First-principles data

[rev-vdW-DF2] the reaction NbCp(CO)2* → NbCp(CO)* + CO* on Si-terminated NbSi2(10-12) (remark: the surface itself rearranges): Nb-C bond length in the transition state (breaking bond) = 2.37 Å, absolute value of the transition-state imaginary frequency, frozen slab = 147 cm^-1, net Bader charge of the adsorbate at the transition state = -1.57 e, E_ZPE(TS) − E_ZPE(IS) = -0.02 eV